Calculated properties

Within DFT-PBE, the (11-20) surface of Sn2Pb3Si3 (P3m1) (4.4 Å film) is found to have a surface energy of 0.3 J m-2.

Within EAM (force field), the CoFe₄(001) surface (I4/mmm) (film 7.0 angstroms in thickness) is found to have a surface energy of 1.7 J m-2.